According to r2SCAN on HSE06 geometries, Ca on Al's site next to a vacancy of N in wurtzite AlN in P63mc (charge -1, spin 1/2, about C1 symmetry, nucleus: Al with 3 N at 1.88 to 1.92 Å, with the most spin) has an e²qQ/h of ²⁷Al of 4.16 MHz and a N↑ − N↓ in the atom's Voronoi cell of 0.274 electrons.

According to HSE06, a Co-for-Al substitution in alpha-aluminium oxide in R-3c (charge +1, spin 1/2, about C3 symmetry, nucleus: Al with 6 O at 1.84 to 1.98 Å, 2.8 Å from the atom with the most spin, mean of 3 alike) (remark: the sign means little, as η is near 1) has an e²qQ/h of ²⁷Al of -1.90 MHz and an asymmetry parameter of the electric-field-gradient (EFG) tensor of 1.